| Formula | Space group | System | Method | Strain energy [meV per atom] | Average in-plane normal stress (+ tensile, − compressive) [GPa] |
|---|---|---|---|---|---|
| HfZrCN | R3m | -3% biaxial strain in the (0001) plane | SevenNet-l3i5 (machine-learned potential) | 34.08 | -15.36 |